Relaxed structures from a DFT study of the reaction TaCl5 → TaCl4* + Cl* (dissociative adsorption) on bare Cu(111)

They can include metastable forms and reference structures, such as a clean host or a free molecule. Learned potentials proposed many of the starting structures, and made any amorphous part.

A slab (Cl5Cu64Ta), relaxed in r2SCAN+rVV10 with the first 32 atoms held:
70
Lattice="10.07 0 0 -5.035 8.7209 0 0 0 22.5" pbc="T T F"
Cu 0 1.454 6
Cu 2.518 1.454 6
Cu 5.035 1.454 6
Cu 7.553 1.454 6
Cu -1.259 3.634 6
Cu 1.259 3.634 6
Cu 3.776 3.634 6
Cu 6.294 3.634 6
Cu -2.517 5.814 6
Cu 0 5.814 6
Cu 2.517 5.814 6
Cu 5.035 5.814 6
Cu -3.776 7.994 6
Cu -1.259 7.994 6
Cu 1.259 7.994 6
Cu 3.776 7.994 6
Cu 1.259 0.727 8.056
Cu 3.776 0.727 8.056
Cu 6.294 0.727 8.056
Cu 8.811 0.727 8.056
Cu 0 2.907 8.056
Cu 2.517 2.907 8.056
Cu 5.035 2.907 8.056
Cu 7.552 2.907 8.056
Cu -1.259 5.087 8.056
Cu 1.259 5.087 8.056
Cu 3.776 5.087 8.056
Cu 6.294 5.087 8.056
Cu -2.518 7.267 8.056
Cu 0 7.267 8.056
Cu 2.518 7.267 8.056
Cu 5.035 7.267 8.056
Cu 5.029 0.006 10.071
Cu -1.265 2.19 10.09
Cu 1.253 2.191 10.091
Cu 3.765 2.195 10.112
Cu 6.293 2.195 10.111
Cu 5.03 4.323 10.095
Cu -0.006 4.368 10.084
Cu 2.526 4.376 10.137
Cu 7.533 4.375 10.135
Cu -1.275 6.541 10.102
Cu 1.262 6.542 10.102
Cu -3.77 6.556 10.074
Cu 3.759 6.556 10.073
Cu -2.533 8.719 10.099
Cu 2.52 8.719 10.1
Cu 5.029 8.708 10.143
Cu 5.026 5.783 11.984
Cu 5.026 1.445 12.105
Cu -0.009 1.469 12.135
Cu 2.493 1.455 12.102
Cu 7.56 1.454 12.103
Cu -1.242 3.639 12.117
Cu 1.224 3.64 12.118
Cu -0.008 5.82 12.113
Cu -1.242 8.022 12.101
Cu 1.225 8.022 12.102
Cu 3.751 3.633 12.238
Cu 6.3 3.631 12.239
Cu -2.51 5.844 12.176
Cu 2.493 5.846 12.176
Cu -3.782 8.008 12.186
Cu 3.764 8.006 12.187
Cl -3.262 6.927 14.383
Cl 3.254 6.936 14.393
Ta 5.024 5.199 14.452
Cl 3.349 3.531 14.629
Cl 6.695 3.522 14.627
Cl 5.038 5.593 16.748

A slab (Cl5Cu64Ta), relaxed in r2SCAN+rVV10 with the first 32 atoms held:
70
Lattice="10.07 0 0 -5.035 8.7209 0 0 0 22.5" pbc="T T F"
Cu 0 1.454 6
Cu 2.518 1.454 6
Cu 5.035 1.454 6
Cu 7.553 1.454 6
Cu -1.259 3.634 6
Cu 1.259 3.634 6
Cu 3.776 3.634 6
Cu 6.294 3.634 6
Cu -2.517 5.814 6
Cu 0 5.814 6
Cu 2.517 5.814 6
Cu 5.035 5.814 6
Cu -3.776 7.994 6
Cu -1.259 7.994 6
Cu 1.259 7.994 6
Cu 3.776 7.994 6
Cu 1.259 0.727 8.056
Cu 3.776 0.727 8.056
Cu 6.294 0.727 8.056
Cu 8.811 0.727 8.056
Cu 0 2.907 8.056
Cu 2.517 2.907 8.056
Cu 5.035 2.907 8.056
Cu 7.552 2.907 8.056
Cu -1.259 5.087 8.056
Cu 1.259 5.087 8.056
Cu 3.776 5.087 8.056
Cu 6.294 5.087 8.056
Cu -2.518 7.267 8.056
Cu 0 7.267 8.056
Cu 2.518 7.267 8.056
Cu 5.035 7.267 8.056
Cu -0.002 0.012 10.106
Cu 5.01 0.015 10.147
Cu 7.541 0.008 10.085
Cu -1.251 2.176 10.112
Cu 1.239 2.191 10.095
Cu 3.795 2.202 10.084
Cu 6.281 2.179 10.11
Cu 0.007 4.357 10.11
Cu 2.508 4.357 10.106
Cu 5.02 4.358 10.111
Cu 7.551 4.361 10.081
Cu 1.246 6.546 10.085
Cu 3.773 6.543 10.085
Cu -3.782 6.552 10.107
Cu -1.264 6.553 10.11
Cu -2.526 8.695 10.081
Cu 2.543 1.437 11.983
Cu 7.557 1.455 12.105
Cu -1.271 3.641 12.126
Cu 6.3 3.659 12.117
Cu -2.536 5.796 12.117
Cu -0.001 5.811 12.105
Cu 5.022 5.823 12.117
Cu 2.506 5.85 12.104
Cu 1.263 7.992 12.109
Cu 3.743 7.988 12.105
Cu -0.011 1.459 12.195
Cu 5.038 1.476 12.243
Cu 1.245 3.644 12.186
Cu 3.765 3.659 12.17
Cu -3.802 7.988 12.158
Cu -1.28 7.981 12.243
Cl 0.636 0.57 14.408
Ta 3.035 1.175 14.448
Cl 2.446 3.587 14.381
Cl 5.332 1.766 14.621
Cl -1.417 7.604 14.633
Cl 2.737 1.376 16.752

A slab (Cl5Cu64Ta), relaxed in r2SCAN+rVV10 with the first 32 atoms held:
70
Lattice="10.07 0 0 -5.035 8.7209 0 0 0 22.5" pbc="T T F"
Cu 0 1.454 6
Cu 2.518 1.454 6
Cu 5.035 1.454 6
Cu 7.552 1.454 6
Cu -1.259 3.634 6
Cu 1.259 3.634 6
Cu 3.776 3.634 6
Cu 6.294 3.634 6
Cu -2.518 5.814 6
Cu 0 5.814 6
Cu 2.518 5.814 6
Cu 5.035 5.814 6
Cu -3.776 7.994 6
Cu -1.259 7.994 6
Cu 1.259 7.994 6
Cu 3.776 7.994 6
Cu 1.259 0.727 8.056
Cu 3.776 0.727 8.056
Cu 6.294 0.727 8.056
Cu 8.811 0.727 8.056
Cu 0 2.907 8.056
Cu 2.518 2.907 8.056
Cu 5.035 2.907 8.056
Cu 7.552 2.907 8.056
Cu -1.259 5.087 8.056
Cu 1.259 5.087 8.056
Cu 3.776 5.087 8.056
Cu 6.294 5.087 8.056
Cu -2.518 7.267 8.056
Cu 0 7.267 8.056
Cu 2.518 7.267 8.056
Cu 5.035 7.267 8.056
Cu 5.028 0.007 10.072
Cu -1.265 2.19 10.091
Cu 1.253 2.191 10.091
Cu 3.764 2.196 10.112
Cu 6.293 2.196 10.112
Cu 5.03 4.325 10.098
Cu -0.006 4.368 10.084
Cu 2.525 4.376 10.137
Cu 7.532 4.375 10.136
Cu -1.275 6.542 10.102
Cu 1.263 6.542 10.104
Cu -3.772 6.554 10.078
Cu 3.76 6.555 10.077
Cu -2.534 8.718 10.099
Cu 2.52 8.719 10.101
Cu 5.029 8.707 10.143
Cu 5.025 5.781 11.995
Cu 5.025 1.445 12.106
Cu -0.009 1.467 12.136
Cu 2.493 1.454 12.102
Cu 7.559 1.454 12.104
Cu -1.243 3.639 12.119
Cu 1.224 3.639 12.119
Cu -0.008 5.819 12.114
Cu -1.242 8.022 12.101
Cu 1.225 8.023 12.103
Cu 3.75 3.632 12.235
Cu 6.3 3.631 12.238
Cu -2.507 5.842 12.175
Cu 2.491 5.844 12.178
Cu -3.782 8.008 12.187
Cu 3.763 8.007 12.186
Cl -3.256 6.929 14.372
Cl 3.225 6.928 14.388
Ta 5.015 5.208 14.464
Cl 3.352 3.535 14.637
Cl 6.684 3.534 14.63
Cl 5.04 5.654 16.749

A slab (Cl5Cu64Ta), relaxed in r2SCAN+rVV10 with the first 32 atoms held:
70
Lattice="10.07 0 0 -5.035 8.7209 0 0 0 22.5" pbc="T T F"
Cu 0 1.454 6
Cu 2.518 1.454 6
Cu 5.035 1.454 6
Cu 7.553 1.454 6
Cu -1.259 3.634 6
Cu 1.259 3.634 6
Cu 3.776 3.634 6
Cu 6.294 3.634 6
Cu -2.517 5.814 6
Cu 0 5.814 6
Cu 2.517 5.814 6
Cu 5.035 5.814 6
Cu -3.776 7.994 6
Cu -1.259 7.994 6
Cu 1.259 7.994 6
Cu 3.776 7.994 6
Cu 1.259 0.727 8.056
Cu 3.776 0.727 8.056
Cu 6.294 0.727 8.056
Cu 8.811 0.727 8.056
Cu 0 2.907 8.056
Cu 2.517 2.907 8.056
Cu 5.035 2.907 8.056
Cu 7.552 2.907 8.056
Cu -1.259 5.087 8.056
Cu 1.259 5.087 8.056
Cu 3.776 5.087 8.056
Cu 6.294 5.087 8.056
Cu -2.518 7.267 8.056
Cu 0 7.267 8.056
Cu 2.518 7.267 8.056
Cu 5.035 7.267 8.056
Cu 2.514 0.007 10.085
Cu 5.049 0.021 10.128
Cu 10.049 0.002 10.111
Cu -1.26 2.186 10.061
Cu 1.253 2.18 10.091
Cu 3.789 2.175 10.119
Cu 6.273 2.209 10.104
Cu -0.01 4.358 10.094
Cu 2.511 4.364 10.082
Cu 5.036 4.366 10.114
Cu 7.543 4.362 10.12
Cu -1.276 6.539 10.116
Cu 6.285 6.539 10.109
Cu 1.247 6.55 10.088
Cu 3.783 6.553 10.146
Cu 2.514 8.7 10.097
Cu 7.558 1.468 12.032
Cu 0.001 1.48 12.13
Cu 2.501 1.461 12.122
Cu -1.245 3.608 12.138
Cu 1.249 3.634 12.13
Cu 3.731 3.636 12.104
Cu -0.012 5.786 12.104
Cu 2.494 5.79 12.105
Cu -3.761 8.031 12.096
Cu -1.275 8.014 12.101
Cu 6.3 3.613 12.191
Cu -2.478 5.845 12.18
Cu 4.987 5.834 12.165
Cu 1.245 7.969 12.17
Cu 3.782 8.026 12.241
Cu 5.026 1.474 12.256
Cl 6.278 5.21 13.999
Ta 7.238 0.854 14.34
Cl 1.039 7.474 14.563
Cl 5.088 1.79 14.741
Cl 4.144 8.225 14.678
Cl 8.246 2.566 15.472

A slab (Cl5Cu64Ta), relaxed in r2SCAN+rVV10 with the first 32 atoms held:
70
Lattice="10.07 0 0 -5.035 8.7209 0 0 0 22.5" pbc="T T F"
Cu 0 1.454 6
Cu 2.518 1.454 6
Cu 5.035 1.454 6
Cu 7.553 1.454 6
Cu -1.259 3.634 6
Cu 1.259 3.634 6
Cu 3.776 3.634 6
Cu 6.294 3.634 6
Cu -2.517 5.814 6
Cu 0 5.814 6
Cu 2.517 5.814 6
Cu 5.035 5.814 6
Cu -3.776 7.994 6
Cu -1.259 7.994 6
Cu 1.259 7.994 6
Cu 3.776 7.994 6
Cu 1.259 0.727 8.056
Cu 3.776 0.727 8.056
Cu 6.294 0.727 8.056
Cu 8.811 0.727 8.056
Cu 0 2.907 8.056
Cu 2.517 2.907 8.056
Cu 5.035 2.907 8.056
Cu 7.552 2.907 8.056
Cu -1.259 5.087 8.056
Cu 1.259 5.087 8.056
Cu 3.776 5.087 8.056
Cu 6.294 5.087 8.056
Cu -2.518 7.267 8.056
Cu 0 7.267 8.056
Cu 2.518 7.267 8.056
Cu 5.035 7.267 8.056
Cu -0.003 0.003 10.091
Cu 5.014 0.009 10.147
Cu 7.546 0.003 10.081
Cu -1.267 2.203 10.116
Cu 1.248 2.181 10.083
Cu 3.776 2.182 10.108
Cu 6.282 2.187 10.112
Cu 7.533 4.336 10.107
Cu -0.029 4.37 10.123
Cu 2.522 4.355 10.116
Cu 5.032 4.359 10.118
Cu 1.251 6.536 10.085
Cu 3.777 6.543 10.093
Cu 6.285 6.543 10.063
Cu -1.246 6.556 10.098
Cu -2.514 8.708 10.114
Cu -2.541 5.823 12.039
Cu -0.006 1.447 12.121
Cu 7.566 1.427 12.102
Cu 2.469 1.459 12.096
Cu 1.243 3.62 12.099
Cu 2.54 5.83 12.103
Cu 5.041 5.852 12.133
Cu -3.809 7.994 12.131
Cu 1.284 8 12.104
Cu 3.772 7.999 12.129
Cu 5.033 1.414 12.166
Cu 3.722 3.664 12.179
Cu 6.301 3.663 12.193
Cu 0.023 5.827 12.16
Cu -1.298 7.995 12.247
Cu -1.277 3.631 12.256
Cl 4.932 2.849 13.999
Ta -1.813 5.839 14.341
Cl 0.592 5.876 14.544
Cl -1.55 3.509 14.736
Cl -1.61 8.192 14.689
Cl 6.278 5.853 15.486

A slab (Cl5Cu64Ta), relaxed in r2SCAN+rVV10 with the first 32 atoms held:
70
Lattice="10.07 0 0 -5.035 8.7209 0 0 0 22.5" pbc="T T F"
Cu 0 1.454 6
Cu 2.518 1.454 6
Cu 5.035 1.454 6
Cu 7.553 1.454 6
Cu -1.259 3.634 6
Cu 1.259 3.634 6
Cu 3.776 3.634 6
Cu 6.294 3.634 6
Cu -2.517 5.814 6
Cu 0 5.814 6
Cu 2.517 5.814 6
Cu 5.035 5.814 6
Cu -3.776 7.994 6
Cu -1.259 7.994 6
Cu 1.259 7.994 6
Cu 3.776 7.994 6
Cu 1.259 0.727 8.056
Cu 3.776 0.727 8.056
Cu 6.294 0.727 8.056
Cu 8.811 0.727 8.056
Cu 0 2.907 8.056
Cu 2.517 2.907 8.056
Cu 5.035 2.907 8.056
Cu 7.552 2.907 8.056
Cu -1.259 5.087 8.056
Cu 1.259 5.087 8.056
Cu 3.776 5.087 8.056
Cu 6.294 5.087 8.056
Cu -2.518 7.267 8.056
Cu 0 7.267 8.056
Cu 2.518 7.267 8.056
Cu 5.035 7.267 8.056
Cu 2.52 0.019 10.08
Cu 5.02 0.016 10.112
Cu 10.04 0.015 10.103
Cu -1.245 2.173 10.118
Cu 1.257 2.162 10.142
Cu 3.768 2.182 10.11
Cu 6.273 2.177 10.097
Cu -0.005 4.359 10.087
Cu 2.525 4.351 10.102
Cu 5.022 4.37 10.135
Cu 7.546 4.362 10.089
Cu -1.269 6.549 10.091
Cu 1.256 6.542 10.084
Cu 3.789 6.545 10.135
Cu 6.283 6.529 10.078
Cu 2.511 8.714 10.098
Cu -3.768 7.998 12.035
Cu 7.55 1.467 12.1
Cu -1.261 3.649 12.122
Cu 6.332 3.634 12.102
Cu 1.226 3.669 12.108
Cu -2.504 5.815 12.128
Cu -0.012 5.817 12.129
Cu 2.482 5.812 12.104
Cu -1.282 7.964 12.139
Cu 1.222 7.978 12.104
Cu 2.513 1.429 12.189
Cu 5.07 1.433 12.175
Cu 3.753 3.672 12.158
Cu 5.062 5.82 12.239
Cu 3.739 7.999 12.174
Cu 0.002 1.468 12.262
Cl 3.876 2.25 14.007
Ta -4.473 7.956 14.341
Cl 3.193 7.938 14.554
Cl 0.313 1.567 14.738
Cl 5.377 5.604 14.683
Cl -2.485 7.929 15.472

A slab (Cl5Cu64Ta), relaxed in r2SCAN+rVV10 with the first 32 atoms held:
70
Lattice="10.07 0 0 -5.035 8.7209 0 0 0 22.5" pbc="T T F"
Cu 0 1.454 6
Cu 2.518 1.454 6
Cu 5.035 1.454 6
Cu 7.552 1.454 6
Cu -1.259 3.634 6
Cu 1.259 3.634 6
Cu 3.776 3.634 6
Cu 6.294 3.634 6
Cu -2.518 5.814 6
Cu 0 5.814 6
Cu 2.518 5.814 6
Cu 5.035 5.814 6
Cu -3.776 7.994 6
Cu -1.259 7.994 6
Cu 1.259 7.994 6
Cu 3.776 7.994 6
Cu 1.259 0.727 8.056
Cu 3.776 0.727 8.056
Cu 6.294 0.727 8.056
Cu 8.811 0.727 8.056
Cu 0 2.907 8.056
Cu 2.518 2.907 8.056
Cu 5.035 2.907 8.056
Cu 7.552 2.907 8.056
Cu -1.259 5.087 8.056
Cu 1.259 5.087 8.056
Cu 3.776 5.087 8.056
Cu 6.294 5.087 8.056
Cu -2.518 7.267 8.056
Cu 0 7.267 8.056
Cu 2.518 7.267 8.056
Cu 5.035 7.267 8.056
Cu 3.744 6.558 10.036
Cu 2.496 0 10.119
Cu 5.031 0.015 10.099
Cu 7.541 0.006 10.119
Cu 1.253 2.188 10.088
Cu 3.78 2.188 10.149
Cu 6.289 2.185 10.134
Cu 8.791 2.169 10.12
Cu 5.028 4.331 10.084
Cu 0.002 4.363 10.084
Cu 2.532 4.36 10.128
Cu 7.547 4.358 10.096
Cu -1.262 6.542 10.094
Cu -3.765 6.557 10.07
Cu 1.255 6.565 10.121
Cu 5.04 8.708 10.137
Cu 4.992 5.84 11.946
Cu 0.009 1.457 12.133
Cu 2.479 1.454 12.12
Cu -1.23 3.638 12.117
Cu 1.243 3.636 12.127
Cu -2.515 5.824 12.121
Cu -0.013 5.803 12.115
Cu 2.503 5.828 12.147
Cu -1.287 7.987 12.1
Cu 3.779 7.978 12.138
Cu 4.98 1.476 12.171
Cu 7.595 1.477 12.178
Cu 6.303 3.691 12.165
Cu 1.231 7.956 12.175
Cu 3.757 3.664 12.28
Cu -3.789 7.976 12.288
Cl 6.256 0.747 13.986
Ta 5.05 5.67 14.304
Cl 3.818 3.658 14.722
Cl 6.981 4.328 14.657
Cl -3.65 7.546 14.813
Cl 3.248 6.825 15.171
